Computed values

ZrHfCa₂O₆ (P2₁/c)
functional: G₀W₀@r2SCAN (with r2SCAN's spin-orbit coupling added)
calculated least direct gap by G0W0 with spin-orbit coupling: 6.52 eV
calculated excess of the least direct gap over the band gap by G0W0 with spin-orbit coupling: 0.00 eV